- monoclinic GaIn3Y4Se2 (Pm): DFT (LDA) (remark: doubtful: it includes the strain energy of another functional's geometry) E_mix (ref. Y2Ga2Se and Y2In2Se, both R-3m) 9.261 meV/atom